Calculated properties

| Crystal | System | Theory | Remark | Adsorption energy E_ads (negative = bound) [eV] | Coverage-induced change in adsorption energy from the clean surface (positive if weaker) [eV] |
|---|---|---|---|---|---|
| Co(iPr-dad)2 adsorbed on Si-terminated CoSi2(111) precovered with 4.0 I per nm² | 1.49 nm² cell, iPr-dad: 1,4-diisopropyl-1,4-diazabutadiene | r2SCAN+rVV10//rev-vdW-DF2 | the same calculation in rev-vdW-DF2 missed its lab check on clean surfaces | -0.93 | 0.51 |